## BaPd2S4 (P21/m)
GW (G0W0 from PBE) results
calculated band gap E<sub>g</sub>: 1.59 eV

## C<sub>8</sub>H<sub>8</sub>OSe<sub>2</sub> (P-1, No. 2), at 1 GPa
LDA results
calculated band gap E<sub>g</sub>: 1.71 eV

## MnC18N5H16O4 (P-1)
rVV10 results
calculated band gap E<sub>g</sub>: 0.53 eV

## W-Ru-Cu compound WRuCu (I4mm, No. 107), +1% biaxial strain in the (110) plane
vdW-DF-C09 results
calculated band gap E<sub>g</sub>: 0.00 eV

## Mg-Zr-Pd compound MgZrPd<sub>2</sub> (Cmmm, No. 65), +1.5% biaxial strain in the (100) plane
r²SCAN results
calculated band gap E<sub>g</sub>: 0.00 eV

## zirconium zinc nitride (Zr<sub>2</sub>ZnN) (Cmcm, No. 63)
HSE06 results
calculated band gap E<sub>g</sub>: 0.00 eV

## rubidium strontium zinc sulfide (Rb<sub>2</sub>SrZn<sub>2</sub>S<sub>4</sub>) (C2/m, No. 12)
PBEsol results
calculated band gap E<sub>g</sub>: 2.12 eV

## cobalt niobium oxide (CoNb<sub>2</sub>O<sub>6</sub>) (C2/m, No. 12)
PBEsol+DMFT results
calculated band gap E<sub>g</sub>: 2.67 eV

## scheelite-type KTcO<sub>4</sub>, -1.6% biaxial strain in the (001) plane
rSCAN results
calculated band gap E<sub>g</sub>: 3.72 eV

## MgCd2ZnTe4 (P3m1)
HSE06 results
calculated band gap E<sub>g</sub>: 1.87 eV

## magnesium copper indium selenide (Mg<sub>2</sub>CuInSe<sub>4</sub>) (I-4, No. 82), at 6 GPa
r²SCAN results
calculated band gap E<sub>g</sub>: 1.51 eV

## Au-Zn compound AuZn<sub>5</sub> (F-43m, No. 216)
HSEsol results
calculated band gap E<sub>g</sub>: 0.00 eV

## Ga<sub>4</sub>Al<sub>4</sub>P<sub>5</sub>As<sub>3</sub> (Pmm2, No. 25), at 8 GPa
HSE06 results
calculated band gap E<sub>g</sub>: 1.94 eV

## LiIn2Se3I (Cm)
HSE12s results
calculated band gap E<sub>g</sub>: 2.32 eV

## Au-In-Ga compound Au<sub>7</sub>In<sub>2</sub>Ga<sub>2</sub> (C2/m, No. 12), -1.5% biaxial strain in the (001) plane
HSE06 results
calculated band gap E<sub>g</sub>: 0.00 eV

## BaMg<sub>2</sub>Si<sub>2</sub>O<sub>7</sub> (C2/c, No. 15)
HSE06 results
calculated band gap E<sub>g</sub>: 6.47 eV

## yttrium indium carbide (YIn<sub>3</sub>C<sub>3</sub>) (P6<sub>3</sub>/mmc, No. 194)
GW (G0W0 from r2SCAN) results
calculated band gap E<sub>g</sub>: 0.95 eV

## zirconium titanium iron arsenide (Zr<sub>2</sub>Ti<sub>2</sub>Fe<sub>2</sub>As<sub>3</sub>) (P1, No. 1)
HSE06 results
calculated band gap E<sub>g</sub>: 0.00 eV

## Sr2GeS3 (C2/c), on the lattice of Sr2SnS3
optB88-vdW results
calculated band gap E<sub>g</sub>: 2.48 eV

## SnSb<sub>6</sub>Te<sub>10</sub> (R-3m, No. 166)
HSE06+D3(BJ) results
calculated band gap E<sub>g</sub>: 0.42 eV

## Hf<sub>2</sub>TiWNi<sub>2</sub>Si<sub>6</sub> (Cm, No. 8)
r²SCAN results
calculated band gap E<sub>g</sub>: 0.00 eV

## CH<sub>3</sub>GeNO (Pnma, No. 62), at 6 GPa
r2SCAN+D3(BJ) results
calculated band gap E<sub>g</sub>: 5.34 eV

## Ag-Mg-Tl compound Ag<sub>4</sub>Mg<sub>5</sub>Tl (P4/mmm, No. 123)
HSE06 results
calculated band gap E<sub>g</sub>: 0.00 eV

## tin bismuth sulfide (SnBi<sub>4</sub>S<sub>7</sub>) (Cm, No. 8)
WC results
calculated band gap E<sub>g</sub>: 0.55 eV

## ordered Hf<sub>0.75</sub>Ti<sub>0.25</sub>S<sub>2</sub> (R-3m, No. 166)
HSE06+D3(BJ) results
calculated band gap E<sub>g</sub>: 1.38 eV

## Bi<sub>2</sub>YS<sub>4</sub>I (C2/m, No. 12)
PBEsol results
calculated band gap E<sub>g</sub>: 1.28 eV

## lanthanum platinum silicide (LaPt<sub>4</sub>Si) (Cmmm, No. 65), on the lattice of LaNi4Si
PBEsol results
calculated band gap E<sub>g</sub>: 0.00 eV

## NdHI<sub>2</sub> (R3m, No. 160), on the lattice of LaHI2
rVV10+SOC results
calculated band gap E<sub>g</sub>: 0.30 eV

## LuSeCl (Pmmn, No. 59)
LDA (VWN) results
calculated band gap E<sub>g</sub>: 1.97 eV

## K<sub>3</sub>AsS<sub>4</sub> (I-42m, No. 121)
HSE06 results
calculated band gap E<sub>g</sub>: 3.39 eV

## ScSF (P6<sub>3</sub>/mmc, No. 194)
PBEsol results
calculated band gap E<sub>g</sub>: 1.43 eV

## NbAg3 (P4/nmm), -1.5% uniaxial strain along [001]
WC results
calculated band gap E<sub>g</sub>: 0.00 eV